Calculated properties

Q: What does BEEF-vdW give for MgIn8 (I4/mmm) (remark: without LO-TO splitting)?
A: The ω_max(Γ) is 110 1/cm.

Task: estimate the SevenNet-0 (machine-learned potential) result for a neutral Zr-on-Sn antisite defect (Zr_Sn) (site 1 of 2) in monoclinic ordered Hf₀.₅Zr₀.₅SnO₄ (Pm, no. 6) (24-atom cell, from the pure elements).
Answer: formation enthalpy -5.38 eV

Task: estimate the v2-sregTM result for Hf8Si (I4/mmm).
Answer: density of states within about 0.2 eV of the Fermi energy 0.933 states/eV per atom

Q: What does GGA-PBEsol give for a Te dopant on a Se site (Te_Se) in orthorhombic nickel selenate (Cmcm, no. 63) (1 in 6) (remark: doubtful: two programs disagree under PBEsol)?
A: The energy of substitution is -0.27 eV.

Task: estimate the SevenNet-l3i5 (machine-learned potential) result for a neutral S-on-Pt antisite in VPtS4 (C2/m) (36-atom cell, from the pure elements) (remark: doubtful: it includes the strain energy of another functional's geometry).
Answer: formation enthalpy 2.22 eV

Task: estimate the HSE06 hybrid DFT result for an In dopant on a Ge site (In_Ge) (site 1 of 6) in rhombohedral ordered Ge₀.₇₅Si₀.₂₅ (R3m, no. 160) (1 in 24) (remark: doubtful).
Answer: computed largest spacing between adjacent energy levels near the Fermi level 0.524 eV, M_tot per cell 0.000 Bohr magnetons and maximum site-projected spin moment 0.000 Bohr magnetons

Q: What does GGA-PBEsol give for Pd4CoCu3O8 (R-3m) (remark: doubtful)?
A: The volume per atom is 10.7 Å³/atom.

Q: What does WC give for a Ni dopant on an Al site (Ni_Al) in NiAs-type aluminum phosphide (P6₃/mmc, no. 194) (1 in 18)?
A: The density of states within about 0.4 eV of the Fermi energy is 0.225 states/eV per atom.

Task: estimate the rVV10 result for tetragonal YSc₂Zn intermetallic (P4/mmm, no. 123).
Answer: density of states within about 0.4 eV of the Fermi energy 1.321 states/eV per atom

Q: What does GGA-PBEsol give for orthorhombic ordered In₀.₈Ga₀.₂Te (Immm, no. 71) (remark: doubtful)?
A: The density of states within about 0.2 eV of the Fermi energy is 0.455 states/eV per atom.

Q: What does r2SCAN meta-GGA give for a neutral Ag vacancy (site 1 of 4) in Au4Ag7Sb (C2/m) (36-atom cell)?
A: The average outward relaxation of the first-neighbor shell around the defect is -0.048 Å and the displacement d_max of the most displaced host atom is 0.108 Å.

Q: What does mBEEF give for the (110) surface plane of cubic Ba₂SrSeO₆ (Fm3̄m, no. 225) (8.8 Å film)?
A: The conduction band minimum below the vacuum level is 3.05 eV.